{"formula": "TlBO3", "sg": "R-3c", "xc": "HSE", "remark": "without LO-TO splitting", "highest zone-center phonon frequency [cm-1]": 1235}
{"formula": "HfNdSbO6", "sg": "P312, #149", "xc": "HSE", "remark": "without LO-TO splitting", "highest zone-center phonon frequency [cm-1]": 679}